Calculated properties

## non-crystalline In-Ga oxide of metal composition In:Ga = 2:1, O atom (neighbours In at 2.11 Å (which has 5 O), In at 2.12 Å (6 O), In at 2.29 Å (5 O), In at 2.57 Å (6 O); 2.57 Å from the defect) at an O vacancy (charge 0; the missing O was bonded to 3 In; nearest metals In at 1.6 Å, In at 1.9 Å, In at 2.3 Å, In at 3.3 Å and In at 3.5 Å)
r2SCAN with half a core hole results
remark: such values missed their lab check; a learned potential made the glass
shift of the onset of the O K-edge absorption (relative to the same atom without the defect): -0.38 eV
shift of the centroid of the O K-edge absorption (relative to the same atom without the defect): -0.24 eV

## a parallel bilayer of WGe2N4 in AbBcBbA AbBcBbA stacking, sites lettered from the bottom, anions in capitals
HSE06-D3(BJ) on r2SCAN+rVV10 geometries results
remark: not checked against measurements; sensitive to the layer spacing, which this method didn't relax
energy relative to AbBcBbA BcCaCcB stacking: 108.67 meV per unit cell

## the reaction Nb(CH3O)5(g) + 2 SiCl4(g) + 3/2 H2(g) → NbSi2(s) + 5 HCHO(g) + 8 HCl(g)
CCSD(T) with measured sublimation enthalpies and rev-vdW-DF2's formation energy of the solid results
reaction enthalpy at 298 K: 11.73 eV

## adsorbed SiH<sub>2</sub>I<sub>2</sub> → adsorbed SiHI<sub>2</sub> + adsorbed H on Ni/Si-terminated NiSi(111) bearing 1.3 iPr-amd ligands per nm², 1.54 nm² cell, iPr-amd: N,N'-diisopropylacetamidinate
r2SCAN+rVV10//rev-vdW-DF2 results
remark: not checked against measurements; an adsorbed state may be short-lived
reaction energy (each species adsorbed separately): -1.44 eV

## interstitial H near the SiO<sub>2</sub>/Si<sub>0.75</sub>Ge<sub>0.25</sub>(110) interface, with the Si<sub>0.75</sub>Ge<sub>0.25</sub> strained to Si, 9.4 Å into Si<sub>0.75</sub>Ge<sub>0.25</sub> from interface 2, bonded to 1 Ge + 1 Si at charge +1 and to 1 Si at charge -1
HSE06 results
remark: one site in one model
net spin moment (charge state +1): 0.00 μB
length of the H atom's shortest bond, to Si (charge state +1): 1.574 Å
intrinsic atomic orbital (IAO) charge of the H atom (charge state +1): -0.11 e

## non-crystalline In-Ga oxide of metal composition In:Ga = 1:2, In atom (neighbours O at 2.06, 2.13, 2.17, 2.22 and 2.24 Å; H at 2.27 Å; nearest metal Ga at 3.18 Å; 2.27 Å from the defect) at an O vacancy holding one H (charge 0; as H on metal; the missing O was bonded to 3 Ga; nearest metals Ga at 1.6 Å, Ga at 1.9 Å, Ga at 2.3 Å, In at 3.3 Å and In at 3.7 Å)
LAK on r2SCAN geometries results
remark: a learned potential made the glass; it may ionize in a larger cell; this form is never the stable one in HSE06
net s spin on the atom (in its PAW sphere): 0.006 electrons
net p spin on the atom (in its PAW sphere): 0.008 electrons
net d spin on the atom (in its PAW sphere): 0.004 electrons

## vapor-phase conversion of VCl4 and SiH2Cl2 into VHCl3 and SiHCl3 by exchange of ligands
transition-state theory with Eckart tunneling on PW6B95-D3(BJ)//ωB97X-D3(BJ) results
remark: not checked against measurements
log10 of the rate constant in cm³ molecule⁻¹ s⁻¹ (100 °C, high-pressure limit): -27.3
log10 of the rate constant in cm³ molecule⁻¹ s⁻¹ (200 °C, high-pressure limit): -24.6
log10 of the rate constant in cm³ molecule⁻¹ s⁻¹ (300 °C, high-pressure limit): -22.8
log10 of the rate constant in cm³ molecule⁻¹ s⁻¹ (400 °C, high-pressure limit): -21.6

## Zr(NEtMe)4 adsorbed on fluorinated rutile SnO2(110), with 4.7 terminal F and 4.7 bridging F per nm², not dissociated, surface concentration 0.58E14 cm-2
r2SCAN+rVV10 results
remark: not checked against measurements; a lower structure may have been missed; depends on the slab's thickness; at best metastable, as a reacted form is lower in r2SCAN+rVV10
adsorption energy (negative if bound): -3.02 eV

## non-crystalline Ga-Zn oxide of metal composition Ga:Zn = 1:5, O atom (bonded to 4 Zn; 3.86 Å from the defect) at interstitial H (charge -1; as a hydroxyl; nearest metals Zn at 2.5 Å, Zn at 2.5 Å, Zn at 2.8 Å, Zn at 2.9 Å and Ga at 3.0 Å)
r2SCAN results
remark: not checked against measurements; a learned potential made the glass; metals trap two of the electrons, and in HSE06 such forms are almost never as stable as charge +1; includes a lasting rearrangement of the glass; without the cell's charged background, about 0.2 eV higher per unit of positive charge; with the core hole its sign may differ
initial-state O 1s binding-energy shift (relative to its element's mean in the defect-free film): 0.39 eV
initial-state O 1s binding-energy shift (relative to the same atom without the defect): 0.13 eV

## the aqueous equilibrium [Au(C3H3O4)(H2O)3]²⁺ ⇌ [Au(C3H3O4)(OH)(H2O)2]⁺ + H⁺, ligand, in any protonation state: malonate
r2SCAN-D4/SMD//B3LYP-D4 with no outer waters and a literature proton hydration energy results
remark: the same calculation in ωB97M-V/SMD missed its lab check; the method's mean absolute error on like measurements is 4.0 log units
pKa at 25 °C: -12.5

## polar Pca2₁ phase of HfO<sub>2</sub> with 12.5 cat.% Sc and compensating vacancies on 3.12% of O sites, (111) epitaxial film, biaxial strain of 0%, alloy modelled by one Hf<sub>28</sub>Sc<sub>4</sub>O<sub>62</sub> SQS, spatially uniform switching by oxygen transit through the metal planes, via Pbcm
r2SCAN+rVV10 results
volume per cation site (at the transition state): 32.52 Å³
calculated band gap (at the transition state): 4.08 eV

## perovskite SrTiO3 with 4 Ba for Sr in 8 formula units, one quasi-random cell, (110) film at 0% biaxial strain, space group Cc, pseudocubic axes a ≤ b
PBEsol results
remark: not checked against measurements; for one orientation of the dopants; the cell is polar, so this may be a frozen ferroelectric's response; omits the quantum motion that keeps real SrTiO3 non-polar; includes local shifts around the defects
ionic polarization from formal charges: 18.9 μC/cm²

## LiTaO3 (R3c), cleavage on the (10-11) plane, LiNbO3-type structure, a corrugated cut whose sides interlock by 0.60 Å, with O outermost on both sides
HSE06 on r2SCAN geometries results
remark: not checked against measurements; may depend on the slab's thickness; the slab may have begun to change phase, so it may depend on the thickness
relaxed work of separation (both faces together, in the 1×1 cell): 2.69 J/m²

## N<sub>2</sub>H<sub>4</sub>(ad) → NH<sub>2</sub>NH(ad) + H(ad) on Cp/Ru(10-15) (Cp precoverage 1.8 × 10¹⁴ cm⁻²), 1.69 nm² surface supercell
RPBE//rev-vdW-DF2 results
remark: not checked against measurements
reaction energy (each species adsorbed separately): -0.68 eV

## Si(100)-(2×1), with one H on each dimer atom, band of the C-O stretch of O bonded to C and Ir (mixed with the C-C stretch of CH bonded to two C; the higher in wavenumber of 2 such; 2 modes per cell) at the reacting site after the step Si-H* + Ir(acac)3 → Si-Ir(acac)2* + Hacac, 1.2 nm² cell
rev-vdW-DF2 results
remark: not checked against measurements; the product may have lower forms
infrared intensity (per cell, field normal to the surface): 22 km/mol

## Ni(Me-amd)2 adsorbed on Al/Ni-terminated NiAl(110) precovered with 5.5 C2H5 per nm², 1.64 nm² cell, Me-amd: N,N'-dimethylacetamidinate
optB88-vdW//rev-vdW-DF2 results
remark: a rough estimate, and no saddle
energy to press the molecule through the layer, relative to the gas: 0.85 eV

## adsorbate-free cubic-phase TaN(100) with structural distortion, C atom (bonded to 3 H and C; one of 6 alike) of intact adsorbed W(NtBu)2(NMe2)2, surface concentration Γ = 0.65 nm⁻²
PBEsol ΔSCF on r2SCAN+rVV10 geometries results
remark: not checked against measurements; the thin slab distorts; the surface is metastable, as it has a lower form; the slab is probably too thin, so it may be 0.4 eV off; at best metastable, as a reacted form is lower; a bond of the surface opens; the hole is probably overscreened in this small cell; a charge-transfer final state, so the main line may lie higher
core-level C 1s binding-energy shift (relative to C bonded to 3 H and C in gaseous W(NtBu)2(NMe2)2, after adding the adsorbate-free surface's work function): -0.57 eV

## gaseous MoO2(NH2)(iPr-amd), name: amido(N,N'-diisopropylacetamidinato)dioxomolybdenum
PBE0-D3(BJ)//ωB97X-D3(BJ) results
remark: not checked against measurements
vertical ionization energy: 7.78 eV
adiabatic ionization energy: 7.51 eV
vertical electron affinity: 0.09 eV
adiabatic electron affinity: 0.94 eV
anion vertical detachment energy: 1.91 eV

## monoclinic gallia, sulfur-for-oxygen substitution, O site surrounded by 3 Ga atoms averaging 1.91 Å away, m<sub>tot</sub>(q = +4) = 0 μB, m<sub>tot</sub>(q = +3) = 1 μB, q = +4 not in its ground-state configuration
HSE06 results
remark: it has rearranged away from the named sites; the same atoms are lower as another defect; a lower electronic state was found; one charge is never the lowest (negative U); from an extrapolated curve; such values missed their lab check
relaxation energy (charge +3, from the geometry of charge +4): 2.56 eV

## gallium(III) nitride (#186), F substituting for N at an undissociated basal screw dislocation, Burgers vector 1/3⟨11-20⟩, line along ⟨11-20⟩, core structure: shuffle set, in the middle of a six-membered ring, one defect per 12.7 Å of line
r2SCAN results
remark: this method missed its lab check in Si
binding energy to the dislocation (positive if they attract, Fermi level 0.16 eV above the valence band): 1.40 eV
binding energy to the dislocation (positive if they attract, Fermi level 2.15 eV above the valence band): 2.62 eV

## Nb:MgZnO<sub>2</sub> (Pmc2₁) at [Nb] = 6.6×10²⁰ cm⁻³, i.e. 3.12% of the Zn sites, neutral dopants arranged periodically in an ordered alloy, fixed undoped r2SCAN cell, without spin-orbit interaction
r2SCAN results
remark: not checked against measurements
magnetic moment per dopant: 2.01 μB
magnetic moment on Nb: 1.48 μB
magnetic moment on Nb's neighbors: 0.12 μB

## Rh(100): cyclo[CCH(O)CH<sub>2</sub>CH<sub>2</sub>CCHCHCH<sub>2</sub>]* → cyclo[CCH(O)CH<sub>2</sub>CH<sub>2</sub>CCHCHCH]* + H*
RPBE//rev-vdW-DF2 results
remark: not checked against measurements
reaction energy (each species adsorbed separately): -0.23 eV

## W deposition on an W(110) substrate by thermal ALD with sequential exposures to WBr5 and then (CH3)3CNH2, doses: 10 Pa for 2 s then 100 Pa for 10 s, with 5 s purges
a mean-field microkinetic model on rev-vdW-DF2 (worse than guessing on published processes) results
remark: this model missed its lab check; no growth of W; that may be false, as this functional puts deposition too far uphill
net W growth per cycle (100 °C): 0.00 atoms/nm²
net W growth per cycle (200 °C): 0.00 atoms/nm²
net W growth per cycle (300 °C): 0.00 atoms/nm²
net W growth per cycle (400 °C): 0.00 atoms/nm²

## amorphous SiO2 on amorphous InGaZnO4, In atom (bonded to 3 O at 2.00 to 2.27 Å and 1 N at 2.09 Å; bonded to the added N; 0.1 Å into the amorphous SiO2 from the interface) at an O vacancy with added N (charge -1; 1.3 Å into the amorphous InGaZnO4 from the interface) in a stack
r2SCAN ΔSCF on HSE06 geometries results
remark: atoms' shifts narrowly missed their lab check; one small model of the interface
core-level In 3d binding-energy shift (relative to the same atom without the defect): -0.53 eV